Computed values

At the r2SCAN+rVV10 level, a single Pt adatom at an A step (with a square microfacet) of Cu(111) (remark: this method missed its lab check on metal adatoms; one such structure, met by chance) shows an E_ads (free-atom reference) after it has entered or rearranged the surface of -6.398 eV.